Q: What does PBEsol on HSE06 geometries give for the Sc_Hf-Ta_Hf complex in monoclinic hafnium(IV) oxide (P2₁/c) (charge -1, spin 1/2, about C1 symmetry, nucleus: Sc with 7 O at 2.06 to 2.34 Å, part of the defect, 3.25 Å from the atom with the most spin)?
A: The Voronoi atomic spin population ρ is 0.006 electrons.